When a Mg_{Ge} center in alpha-quartz GeO₂ (spin state with total moment 4 μB for defect charge +2 and 3 μB for defect charge +1, metastable form of the defect at charge +1) is calculated with r2SCAN meta-GGA (remark: it has rearranged away from the named sites; the same atoms are lower as another defect; the spin is unsure; one charge would lose its carrier to a band; this method missed its lab check), the (2+/1+) double donor level above the valence band is -0.31 eV and the (2+/1+) double donor level below the conduction band is 4.53 eV.
When the V_{Si}–S_{C} pair in 4H-SiC (space group P6₃mc, no. 186) (hk configuration, Si(h) and C(k) sites, total magnetic moment 1 μ_B for q = +1 and 2 μ_B for q = 0) is calculated with r2SCAN meta-GGA (remark: the spin is unsure; may be a broken-symmetry spin state; this method missed its lab check), the (1+/0) donor level above the valence band is 0.93 eV and the (1+/0) donor level below the conduction band is 1.68 eV.
When a substitutional vanadium impurity at the aluminum site in cubic InAl₃As₄ (space group P-43m, no. 215) (ordered alloy) is calculated with HSE06 hybrid DFT (remark: less sure for a partly filled d or f shell; this method missed its lab check), the (0/1−) acceptor level above the valence band is 1.43 eV and the (0/1−) acceptor level below the conduction band is 0.72 eV.
We ran HISS on the V_{Al}–Zn_{Al} pair in w-AlN (spin magnetic moments of 3 and 2 μB in charge states +1 and 0, respectively) (remark: the same atoms are lower as another defect; the spin is unsure; may be a broken-symmetry spin state; this method missed its lab check) and found that its (1+/0) donor level above the valence band is 0.94 eV and its (1+/0) donor level below the conduction band is 5.68 eV.
We ran r2SCAN meta-GGA on the Ge_{Si}–C_{N} pair in β-Si₃N₄ (space group P6₃/m, no. 176) (energetically preferred configuration in each charge state) (remark: not checked against measurements) and found that its (1+/0) donor level above the valence band is 0.38 eV, its ∂(ε(+1/0) − E_VBM)/∂P is 16 meV/GPa and its d(EC − ET)/dp, +1/0 level is -2 meV/GPa.
When a Bi_{Zn} center in cubic MgZn₃Se₄ (space group P-43m, no. 215) (ordered alloy) is calculated with r2SCAN with HSE06 band edges + a polaron self-interaction correction (remark: spin-orbit coupling matters here, and is left out; the host's gap may be too narrow), the (1+/0) donor level above the valence band is 1.94 eV and the (1+/0) donor level below the conduction band is 0.70 eV.
We ran DD-r2SCAN on a Hf_{Ga} center in zinc-blende GaP (space group F-43m, no. 216) (energetically preferred configuration in each charge state) (remark: not checked against measurements) and found that its (1+/0) donor level above the valence band is 1.54 eV, its ∂(ε(+1/0) − E_VBM)/∂P is -8 meV/GPa and its d(EC − ET)/dp, +1/0 level is -10 meV/GPa.
We ran DD-r2SCAN on a N_{O} center in ferroelectric orthorhombic HfO₂ (O site in a shell of 3 Hf, mean radius 2.10 Å, charge states +3 and +2 with net moments of 0 μB and 1 μB respectively) (remark: it has rearranged away from the named sites) and found that its (3+/2+) triple donor level above the valence band is 1.78 eV and its (3+/2+) triple donor level below the conduction band is 5.09 eV.
We ran HSE06 hybrid DFT on Sn adatom on a freestanding 1T-phase HfS₂ monolayer (remark: depends on the cell's size; such values missed their lab check) and found that its (0/1−) acceptor level above the valence band is 2.23 eV, its (0/1−) acceptor level below the conduction band is -0.05 eV, its absolute (0/-1) transition level (vacuum level = 0) is -4.83 eV, its (1−/2−) double acceptor level above the valence band is 2.71 eV, its (1−/2−) double acceptor level below the conduction band is -0.53 eV and its absolute (-1/-2) transition level (vacuum level = 0) is -4.35 eV.
When the V_{O}–Ga_{Zn} pair in wurtzite ZnO (spin state with total moment 0 μB for defect charge +3 and 1 μB for defect charge +2, metastable form of the defect at charge +3) is calculated with HISS (remark: one charge is never the lowest (negative U); the pair isn't bound at some charges; this method missed its lab check), the (3+/2+) triple donor level above the valence band is 1.74 eV and the (3+/2+) triple donor level below the conduction band is 1.72 eV.
When an In_{C} center in orthorhombic Si₂CN₄ (space group Aea2, no. 41) is calculated with HSE06 hybrid DFT (remark: a charge may not be stable; the host's gap may be too narrow; not checked against measurements), the (1+/0) donor level above the valence band is 1.55 eV, the (1+/0) donor level below the conduction band is 4.23 eV, the (0/1−) acceptor level above the valence band is 1.61 eV and the (0/1−) acceptor level below the conduction band is 4.17 eV.
We ran HSE06 hybrid DFT on the Crᵢ–Au_{Si} pair in diamond cubic Si (energetically preferred configuration in each charge state) (remark: the spin is unsure) and found that its (1+/0) donor level above the valence band is 0.25 eV, its ∂(ε(+1/0) − E_VBM)/∂P is -5 meV/GPa and its d(EC − ET)/dp, +1/0 level is -12 meV/GPa.